First-principles data

CaSi2O5 (P-1); r2SCAN; electronic part of the relative permittivity at the r²SCAN level 3.05